First-principles data

[DFT-r2SCAN] amorphous In-Ga-Zn-O (In:Ga:Zn = 1:3:2), O atom (bonded to 1 In and 3 Ga at 1.86 to 2.30 Å), defect-free, quenched sample 1 (remark: such values missed their lab check; a learned potential made the glass; the sign means little, as η is near 1): ¹⁷O C_Q = 2.35 MHz, EFG asymmetry parameter η = 0.97
[ωB97X-D3(BJ)] gaseous SiCpH2, name: (cyclopentadienyl)dihydridosilicon: center-to-ligand d_min(Si–C) = 1.913 Å, maximum centre-to-ligand Si–C distance = 3.466 Å, centre-to-ligand Si–H distance = 1.495 Å, minimum Cp–Si–H angle = 82 degrees, θ_max(Cp–Si–H) = 121 degrees, bond angle ∠(H–Si–H) = 110 degrees
[LAK on r2SCAN geometries] amorphous In-Ga-Zn oxide (In:Ga:Zn = 2:2:1), 28 Ga atoms, defect-free, quenched sample 1 (remark: such values missed their lab check; a learned potential made the glass): average magnitude of the ⁷¹Ga quadrupole coupling constant C_Q over all Ga atoms = 16.8 MHz, mean absolute ⁷¹Ga quadrupolar coupling constant C_Q over the 21 sites coordinated by 4 O atoms = 16.5 MHz, mean absolute ⁷¹Ga quadrupolar coupling constant C_Q over the 7 sites coordinated by 5 O atoms = 17.6 MHz
[optB88-vdW//rev-vdW-DF2] reaction MoOCl4* + Si* → MoOCl3* + SiCl* on Si-terminated hexagonal MoSi2(10-11) (remark: the same calculation in rev-vdW-DF2 missed its lab check): transition-state energy relative to the separately adsorbed reactants = 0.68 eV
[RPBE] WSi₂ [I4/mmm], C11b structure, in tension along [001], other stresses relaxed: true stress at 1% elongation = 4.66 GPa, true stress at 2.5% elongation = 10.8 GPa, true stress at 5% elongation = 19.1 GPa, true stress at 7.5% elongation = 25.4 GPa
[HSE06-D3(BJ)//r2SCAN+rVV10] (010) surface of YF₃, reaction Y* + 3 F* + 2 CH4(g) → Y vacancy + YF(CH3)2(g) + 2 HF(g) at a top Y atom (originally bonded to 8 F), 1.66 nm² cell (remark: r2SCAN+rVV10 missed its lab check on which materials etch): energy change of the overall reaction per etched atom = 11.24 eV
[transition-state theory on optB88-vdW//r2SCAN+rVV10] clean ruthenium (0001) surface, reaction Ta(NtBu)(NMe2)3 → C10H26N4Ta* + H* (by C-H scission; Ta(NtBu)(NMe2)3 = (tert-butylimido)tris(dimethylamido)tantalum), 1.01 nm² cell, gas at 10 Pa (remark: r2SCAN+rVV10 missed its lab check on sticking probabilities; crowded by its periodic images; with estimated vibrations): Arrhenius activation energy of the reaction from the adsorbed state at 250 °C = 0.53 eV, log10(k/s⁻¹) from the adsorbed state at 250 °C = 7.6, common logarithm of the rate coefficient for the reverse process (per second) at 250 °C = 3.1, log10 of the reactive sticking coefficient at 250 °C = 0.0
[RPBE on r2SCAN geometries] Al₃Sc [Pm3̄m], Nb_Sc, rich limits set by the pure elements or spontaneous vacancies, ignoring other compounds (remark: not checked against measurements): Nb impurity formation energy in the Al-rich limit, referenced to bulk Nb = -1.12 eV, Nb impurity formation energy in the Sc-rich limit, referenced to bulk Nb = 0.63 eV
[PBEsol + Boltzmann transport with a constant mean free path] Pd5Al3 [Pbam], r2SCAN structure, axes c < a < b (remark: the same calculation in r2SCAN missed its lab check; a component's sign depends on the scattering that is assumed): initial slope dρ_H/dB of the ordinary Hall resistivity for B ∥ a at 295 K (negative if electron-like) = -2.52 ×10⁻¹⁰ m³/C, initial slope dρ_H/dB of the ordinary Hall resistivity for B ∥ b at 295 K (negative if electron-like) = -5.71 ×10⁻¹⁰ m³/C, low-field ordinary RH (295 K, H ∥ c) = -4.55 ×10⁻¹⁰ m³/C, 295 K ordinary Hall coeff. (low field, avg. over directions, − for electrons, + for holes) = -4.26 ×10⁻¹⁰ m³/C
[DFT-r2SCAN] wurtzite AlN doped with 50% Sc on the cation sites, with the dopants aligned in continuous columns along the c axis, stress-free, Al24Sc24N48 cell: a lattice parameter = 3.363 Å, cell length c = 4.937 Å
[DFT-HSE06] substitutional Si on the Ga site plus added H near the a-SiO₂/a-InGaZnO₄ heterointerface (interface model 2), 4.2 Å into the amorphous InGaZnO4 from interface 1 (remark: one site in one model; shallow levels aren't counted): stable charge state q for any EF in the a-InGaZnO₄ gap = 2 e
[DFT-r2SCAN] wurtzite GaN [P6₃mc], Si_N, net spin 1 μB at charge +2 and 2 μB at charge +1, in a metastable form at charge +2 (remark: one charge is never the lowest (negative U); the same atoms are lower as another defect; such values missed their lab check): structural relaxation energy of the q = +2 state from the atomic positions of the q = +1 state = 0.35 eV, Huang-Rhys parameter for charge state +2, from the relaxed geometry of charge state +1 = 8.7, effective vibrational energy ħΩ of the charge +2 state along the +2/+1 configuration coordinate = 29 meV, structural relaxation energy of the q = +1 state from the atomic positions of the q = +2 state = 0.43 eV, Huang-Rhys parameter for charge state +1, from the relaxed geometry of charge state +2 = 9.6, effective vibrational energy ħΩ of the charge +1 state along the +2/+1 configuration coordinate = 36 meV
[transition-state theory on ωB97M(2)//PBE0-D3(BJ)] the gas-phase reaction Te(NHtBu)2 → Te(NH2)(NHtBu) + Me2C=CH2 (remark: not checked against measurements): log10(k∞/s⁻¹) at 200 °C = -17.6, log10(k∞/s⁻¹) at 300 °C = -12.1, log10(k∞/s⁻¹) at 400 °C = -8.3
[r2SCAN+rVV10] calcium- and titanium-codoped wurtzite AlN, with 8.33% and 8.33% of cation sites occupied, respectively, (0001) film at 0% biaxial strain, one quasi-random Al40Ca4Ti4N48 cell, single domain (remark: this method missed its lab check): out-of-plane d33,f of a substrate-clamped film = 5.62 pm/V
[scalar-relativistic r2SCAN] pair of neutral Li and Re atoms in vacuum, lowest electronic state found: E(HOMO) at a distance of 0.9 Å = -5.10 eV, E(HOMO) at a distance of 1 Å = -5.09 eV, E(HOMO) at a distance of 1.1 Å = -5.01 eV, E(HOMO) at a distance of 1.2 Å = -4.87 eV, E(HOMO) at a distance of 1.3 Å = -4.79 eV, E(HOMO) at a distance of 1.4 Å = -4.77 eV
[r2SCAN+rVV10//rev-vdW-DF2] Hf₃P₂ [Pnma] (remark: not checked against measurements): ΔHf (from solid Hf and black phosphorus) = -1.29 eV/atom
[RPBE] N₂/(2×2)-O/Ir(111) with a quarter monolayer of fcc-site O, coverage 0.98 per nm², intact (remark: not checked against measurements): energy of adsorption, negative when adsorption is favorable = -0.24 eV
[ωB97M(2)//PBE0-D3(BJ)] gas-phase reaction [FeBr2]2 → 2 FeBr2 (remark: a ground state's spin is unsure): 298 K dissociation enthalpy = 152.6 kJ mol⁻¹
[HSE06 on r2SCAN geometries] amorphous-phase InGaZnO₄, Ga atom (bonded to 4 O; 2.90 Å from the defect) at interstitial H (charge -1; as H on metal; nearest metals Ga at 1.7 Å, Zn at 1.8 Å, Ga at 2.9 Å, Zn at 2.9 Å and Ga at 3.2 Å) (remark: such values missed their lab check; a learned potential made the glass; usually not the lowest form at this charge; the sign means little, as η is near 1): ⁷¹Ga quadrupolar coupling constant C_Q = 15.0 MHz
[LAK + Landauer transport] H at the Σ5 (310)[001] symmetric tilt grain boundary of Cu (fcc), interstitial, 2.47 solute atoms per nm² (remark: the same calculation in r2SCAN missed its lab check on pure metals' clean boundaries; may not be converged): excess specific resistance relative to the clean boundary = 0.059 fΩ m², area-normalized resistance = 0.216 fΩ m², mean electron reflection probability = 19.8 %, G/A (Landauer) = 0.9151 ×10¹⁵ S/m²
[B3LYP-D4/C-PCM with no outer waters] aqueous [SnCl3(OH)(H2O)2], octahedral, singlet: minimum Sn–Cl bond length = 2.410 Å, Sn–Cl bond length (max) = 2.418 Å, bond length R(Sn–OH) = 2.012 Å, distance between tin and the coordinated water oxygen = 2.274 Å
[r2SCAN+rVV10] Ti adatom on free-standing h-BN monolayer containing a four-atom nanopore (one N and its three nearest neighbours) with one H attached to each of its 6 rim atoms, where it lands, in a periodic sheet of 74 atoms: HOMO energy relative to the vacuum level on the atom's side = -3.22 eV, LUMO level, with the atom-side vacuum level as zero = -1.87 eV
[DFT-HSE06] quartz (SiO₂) [P3₂21], S_O–V_O center, net spin 1 μB at charge -1 and 0 μB at charge -2, in a metastable form at charge -2 (remark: the same atoms are lower as another defect; one charge would lose its carrier to a band; such values missed their lab check): structural relaxation energy of the q = -1 state from the atomic positions of the q = -2 state = 2.10 eV, Huang-Rhys parameter for charge state -1, from the relaxed geometry of charge state -2 = 58, effective vibrational energy ħΩ of the charge -1 state along the -1/-2 configuration coordinate = 32 meV, structural relaxation energy of the q = -2 state from the atomic positions of the q = -1 state = 1.46 eV, Huang-Rhys parameter for charge state -2, from the relaxed geometry of charge state -1 = 31, effective vibrational energy ħΩ of the charge -2 state along the -1/-2 configuration coordinate = 40 meV
[PBE0-D3(BJ)] gas-phase reaction cyclo[C(CH2CH3)(SiCl3)CHCHCHCH] → cyclo[C(SiCl3)CHCHCHCH] + C2H5: ΔH_rxn at 298 K = 283.2 kJ mol⁻¹, reaction entropy change, ΔSr, at 298 K and 1 bar = 217 J/(mol K)